When an aluminum-for-arsenic substitution (next to 6 Cr and 3 Ti) in TiCrAs (space group P-62m, #189) (1 in 9) is calculated with PBEsol (remark: doubtful), the total spin magnetic moment of the cell is 1.248 Bohr magnetons.

We ran r2SCAN on a neutral Mg vacancy (site 2 of 2) in Mg3Ga2Si3N8 (space group P-4) (32-atom cell) and found that its total spin magnetic moment of the cell is 2 Bohr magnetons and its largest on-site spin moment is 0.361 Bohr magnetons.

We ran vdW-DF-cx on a selenium-for-nitrogen substitution in AgBC$_{4}$N$_{4}$ (space group P-43m, #215) (1 in 16) and found that its total spin magnetic moment of the cell is 1 Bohr magnetons and its largest on-site spin moment is 0.524 Bohr magnetons.

When an oxygen-for-fluorine substitution (site 3 of 3) in VB$_{2}$F$_{8}$ (space group C2/m, #12) (6.25% O) is calculated with r2SCAN+D3(BJ), the total spin magnetic moment of the cell is 5 Bohr magnetons and the largest on-site spin moment is 2.435 Bohr magnetons.

When an indium-for-silicon substitution (site 1 of 2) in MgBeSi$_{2}$P$_{4}$ (space group I-4, #82) (1 in 10) is calculated with PBEsol+D3 (remark: doubtful: the moment doesn't fit the electron count, so bands are partly filled on this k-mesh), the total spin magnetic moment of the cell is 0.590 Bohr magnetons and the largest on-site spin moment is 0.028 Bohr magnetons.

When Ge substituting for Al (next to 1 As and 3 P) in In2AlPAs2 (space group P3m1) (1 in 8) is calculated with r2SCAN (remark: doubtful: the moment doesn't fit the electron count, so bands are partly filled on this k-mesh), the total spin magnetic moment of the cell is 0.556 Bohr magnetons and the largest on-site spin moment is 0.097 Bohr magnetons.

When a silver-for-nickel substitution in Rh$_{3}$Ni (space group Pm-3m, #221) (1 in 8) is calculated with HSE06 (remark: doubtful), the total spin magnetic moment of the cell is 28.89 Bohr magnetons.

When a neutral missing oxygen atom (site 3 of 4) in alpha-Cu$_{2}$As$_{2}$O$_{7}$ (44-atom cell) is calculated with r2SCAN+D3(BJ) (remark: not the ground state), the total spin magnetic moment of the cell is 8 Bohr magnetons and the largest on-site spin moment is 0.735 Bohr magnetons.

We ran PBEsol on a manganese-for-cadmium substitution (site 3 of 3) in Mg$_{2}$Cd$_{3}$S$_{4}$Se (space group R3m, #160) (8.33% Mn) and found that its total spin magnetic moment of the cell is 5 Bohr magnetons and its largest on-site spin moment is 4.162 Bohr magnetons.

When an oxygen-for-fluorine substitution in α-AlF$_{3}$ (1 in 24) is calculated with PBEsol+SOC, the total spin magnetic moment of the cell is 1 Bohr magnetons, the largest on-site spin moment is 0.710 Bohr magnetons and the magnitude of the largest atomic orbital magnetic moment is 0.004 Bohr magnetons.

When a bismuth-for-cadmium substitution in wurtz-stannite Cu$_{2}$CdSiS$_{4}$ (1 in 4) is calculated with LMBJ, the total spin magnetic moment of the cell is 1 Bohr magnetons and the largest on-site spin moment is 0.415 Bohr magnetons.

We ran r2SCAN+rVV10 on a cobalt-for-chromium substitution in Zn$_{2}$CrAl$_{3}$O$_{8}$ (space group R-3m, #166) (1 in 4) (remark: doubtful: the run may have ended in a false, metastable or unconverged electronic or spin state) and found that its total spin magnetic moment of the cell is 13 Bohr magnetons and its largest on-site spin moment is 3.060 Bohr magnetons.

We ran LDA on a nickel-for-silver substitution (site 2 of 2) in Ag$_{2}$GaBO$_{4}$ (space group I-4, #82) (25% Ni) and found that its total spin magnetic moment of the cell is 1.052 Bohr magnetons and its largest on-site spin moment is 0.971 Bohr magnetons.

We ran PBEsol on a neutral zinc antisite on the sulfur site in gunningite (H$_{2}$ZnSO$_{5}$) (36-atom cell) and found that its total spin magnetic moment of the cell is 4 Bohr magnetons and its largest on-site spin moment is 0.803 Bohr magnetons.

We ran LDA on a tin-for-scandium substitution in KScTi$_{2}$O$_{6}$ (space group C2/c, #15) (1 in 4) and found that its total spin magnetic moment of the cell is 1 Bohr magnetons and its largest on-site spin moment is 0.564 Bohr magnetons.

When a titanium-for-scandium substitution in Sc$_{2}$Zr$_{3}$N$_{4}$ (space group P-3m1, #164) (1 in 8) is calculated with r2SCAN (remark: doubtful), the total spin magnetic moment of the cell is 1.584 Bohr magnetons.

When an iron-for-iridium substitution in ZnIrF$_{6}$ (space group R-3, #148) (1 in 4) is calculated with r2SCAN+rVV10, the total spin magnetic moment of the cell is 9 Bohr magnetons and the largest on-site spin moment is 4.195 Bohr magnetons.

When Bi substituting for Sn in Sn2ZrF8 (space group C2/m) (1 in 6) is calculated with r2SCAN+rVV10, the total spin magnetic moment of the cell is 1 Bohr magnetons.

When a neutral missing aluminum atom in Al$_{2}$S$_{2}$Se (space group I4$_{1}$md, #109) (40-atom cell) is calculated with rMS-RPBEl, the total spin magnetic moment of the cell is 1 Bohr magnetons and the largest on-site spin moment is 0.295 Bohr magnetons.

We ran SOGGA on a neutral copper antisite on the gallium site in CuMnGaS$_{3}$ (space group P1, #1) (36-atom cell) (remark: doubtful: the moment doesn't fit the electron count, so bands are partly filled on this k-mesh) and found that its total spin magnetic moment of the cell is 1.577 Bohr magnetons and its largest on-site spin moment is 4.005 Bohr magnetons.

We ran HSE06 on a cadmium-for-scandium substitution in UScS$_{3}$ (space group Cmcm, #63) (1 in 6) and found that its total spin magnetic moment of the cell is 16.5 Bohr magnetons and its largest on-site spin moment is 2.402 Bohr magnetons.

We ran r2SCAN on Hf substituting for Ga in alpha-Ga2O3 (space group R-3c) (25% Hf) (remark: doubtful: the moment doesn't fit the electron count, so bands are partly filled on this k-mesh) and found that its total spin magnetic moment of the cell is 0.861 Bohr magnetons and its largest on-site spin moment is 0.189 Bohr magnetons.

When an indium-for-niobium substitution in cubic double perovskite Sr$_{2}$AlNbO$_{6}$ (1 in 4) is calculated with PBEsol (remark: doubtful: the moment doesn't fit the electron count, so bands are partly filled on this k-mesh), the total spin magnetic moment of the cell is 1.193 Bohr magnetons and the largest on-site spin moment is 0.082 Bohr magnetons.

When a neutral missing tantalum atom in LaTaN$_{2}$O (space group Pmc2$_{1}$, #26) (40-atom cell) is calculated with PBEsol (remark: doubtful), the total spin magnetic moment of the cell is 2.987 Bohr magnetons.

When a neutral missing barium atom in BaSnO$_{3}$ (space group R-3, #148) (40-atom cell) is calculated with r2SCAN, the total spin magnetic moment of the cell is 2 Bohr magnetons and the largest on-site spin moment is 0.324 Bohr magnetons.

We ran PBEsol on Hf substituting for Ta in NaBa3TaO6 (space group R-3c) (1 in 4) and found that its total spin magnetic moment of the cell is 1 Bohr magnetons and its largest on-site spin moment is 0.088 Bohr magnetons.

We ran r2SCAN on a neutral manganese antisite on the hafnium site (14-fold site) in Hf$_{3}$ZrMn$_{2}$ (space group P4/mmm, #123) (24-atom cell) (remark: doubtful) and found that its total spin magnetic moment of the cell is 22.54 Bohr magnetons.

We ran HISS on CaMn$_{2}$I$_{6}$ (space group C2/m, #12) and found that its total spin magnetic moment of the cell is 30 Bohr magnetons and its largest on-site spin moment is 4.747 Bohr magnetons.

When Bi substituting for Si in InSiTe3 (space group P-31m) (8.33% Bi) is calculated with rVV10 (remark: doubtful), the total spin magnetic moment of the cell is 0.447 Bohr magnetons and the largest on-site spin moment is 0.065 Bohr magnetons.

When P substituting for O (4-fold site) in perovskite YGaO3 (space group Pnma) (1 in 24) is calculated with BEEF-vdW, the total spin magnetic moment of the cell is 1 Bohr magnetons and the largest on-site spin moment is 0.335 Bohr magnetons.

When a gold-for-zinc substitution in cubic ZnS (3.7% Au) is calculated with PBEsol+D3(BJ) (remark: doubtful), the total spin magnetic moment of the cell is 0.003 Bohr magnetons and the largest on-site spin moment is 0.001 Bohr magnetons.

We ran MGGAC on a manganese-for-indium substitution in 3R-CuInO$_{2}$ (1 in 7) and found that its total spin magnetic moment of the cell is 4.002 Bohr magnetons and its largest on-site spin moment is 4.040 Bohr magnetons.